Calculated properties

Ba4PtAs (I4/mcm) was studied in DFT-r2SCAN, where its mean net atomic charge of Ba from Bader analysis equals 1.08 e, its mean net atomic charge of Pt from Bader analysis equals -2.30 e and its mean net atomic charge of As from Bader analysis equals -2.00 e.